First-principles data

Mn4Al3Zn [I4/mmm] was studied in SOGGA (remark: doubtful: it includes the strain energy of another functional's geometry), where its formation energy referenced to the P4/mmm phases of MnAl and MnZn equals -7.991 meV per atom.